First-principles data

LDA run on RbBr (rubidium bromide) [Pm-3m], (110) surface plane, 5.6 Å thick film finished: mean distance to the nearest neighbour = 3.379 Å, distance between the film's outermost nuclei = 2.815 Å, shortest distance between two atoms = 3.379 Å
PBE run on CoNiF4 [Cmmm], (010) surface, 10.0 Å film finished: mean distance to the nearest neighbour = 2.010 Å, distance between the film's outermost nuclei = 9.233 Å, shortest distance between two atoms = 1.975 Å
PBE run on B2 CoFe(110) surface [Pm-3m], 4.0 Å thick film finished: mean distance to the nearest neighbour = 2.367 Å, distance between the film's outermost nuclei = 2.006 Å, shortest distance between two atoms = 2.367 Å
PBE+D3(BJ) run on HfSTe [P3m1], sheet, 1 layer finished: mean distance to the nearest neighbour = 2.655 Å, height between the outermost atoms = 3.219 Å, lattice constant a = 3.763 Å
PBEsol run on CoPd(11-20) surface [P-6m2], 7.9 Å thick film finished: mean distance to the nearest neighbour = 2.420 Å, distance between the film's outermost nuclei = 6.847 Å, shortest distance between two atoms = 2.308 Å
PBE+D3(BJ) run on InSbTe3 [C2/m], sheet, 2 layers finished: mean distance to the nearest neighbour = 2.966 Å, height between the outermost atoms = 17.18 Å, mean spacing of the layers = 9.950 Å
r2SCAN run on rutile-type molybdenum dioxide(001) surface, 5.4 Å thick film finished: mean distance to the nearest neighbour = 1.896 Å, distance between the film's outermost nuclei = 4.077 Å, shortest distance between two atoms = 1.877 Å
PBEsol run on BP, (110) film, about 10 Å thick, with N for the outermost P finished: mean distance to the nearest neighbour = 1.766 Å, height between the outermost atoms = 6.982 Å, distance from a replaced site to the nearest atom of the rest of the film = 1.537 Å